Calculated properties

We ran r²SCAN+rVV10 on Pt1 S3 Se3 Sn2 (space group Cm) and found that its formation energy is -0.51 eV/atom. When Ta2V2CN (space group Imm2) is calculated with r²SCAN, the formation energy is -0.65 eV/atom. We ran HSE on As1 C2 Se1 Zr4 (space group P-6m2) (remark: doubtful: it includes the strain energy of another functional's geometry) and found that its formation energy is -1.28 eV/atom. We ran PET-OMAD-S+D3(BJ) (machine-learned potential) on Al4 S5 Se1 (space group P1) and found that its formation energy is -1.06 eV/atom. We ran HSE on H1 Se2 Y1 (space group R3m) (remark: doubtful: it includes the strain energy of another functional's geometry) and found that its formation energy is -0.86 eV/atom. When Mo1 Nb7 Ti4 (space group I4/mmm) is calculated with SevenNet-l3i5 (machine-learned potential), the formation energy is -0.01 eV/atom. We ran r²SCAN+rVV10 on Sr3NiO4 (space group R-3c) and found that its formation energy is -2.51 eV/atom. We ran HSE on C1 Mo3 N1 Ta1 (space group Imm2) (remark: doubtful: it includes the strain energy of another functional's geometry) and found that its formation energy is -0.33 eV/atom. We ran SevenNet-l3i5 (machine-learned potential) on Be1 F2 (space group I-42d) and found that its formation energy is -3.32 eV/atom. When Be1 F2 (phase not stated) is measured, the formation enthalpy is -1026.8 kJ/mol, or -3.5474 eV/atom (298 K). We ran TM on Pd1 Pt1 Se4 (space group P2_1/c) (remark: doubtful: it includes the strain energy of another functional's geometry) and found that its formation energy is -0.22 eV/atom. When Sr2ZnTe2F2 (space group P-4m2) is calculated with r²SCAN+D3(BJ) (remark: doubtful: it includes the strain energy of another functional's geometry), the formation energy is -2.56 eV/atom. When Ac1 Li2 Na1 P2 (space group P-3m1) is calculated with SCAN+rVV10 (remark: doubtful: the cell isn't fully relaxed), the formation energy is -1.06 eV/atom. When Au1 P1 Y1 (space group P-6m2) is calculated with GGA-PBEsol, the formation energy is -1.02 eV/atom. We ran r²SCAN on Ag4 Eu1 Mg2 Sr5 (space group I4/mmm) and found that its formation energy is -0.17 eV/atom. We ran r²SCAN on Al1 Ca1 La2 O1 (space group P4/mmm) and found that its formation energy is -1.44 eV/atom. When Ag2 Hg1 Se4 (space group I4_1/a) is calculated with GGA-PBEsol, the formation energy is 0.01 eV/atom. When K5CuO2Te (space group P4/mmm) is calculated with r²SCAN, the formation energy is -1.24 eV/atom. When Mg2Zn3O5 (space group R3m) is calculated with r²SCAN, the formation energy is -2.11 eV/atom. We ran DFT-LDA on Ag1 Zn2 Zr1 (space group Fm-3m) and found that its formation energy is -0.22 eV/atom. We ran r²SCAN on Na1 Sc1 Se2 (space group R3m) and found that its formation energy is -1.75 eV/atom. When C2 Ni1 Sc1 (space group Amm2) is calculated with GGA-PBEsol, the formation energy is -0.37 eV/atom. We ran r²SCAN+SOC on Au1 C4 N4 Rb3 (space group R3c) and found that its formation energy is -0.28 eV/atom. When Hg1 P2 (space group Pna2_1) is calculated with optB88-vdW, the formation energy is -0.10 eV/atom. When C1 N3 Zr4 (space group Pmmm) is calculated with HSE, the formation energy is -1.68 eV/atom.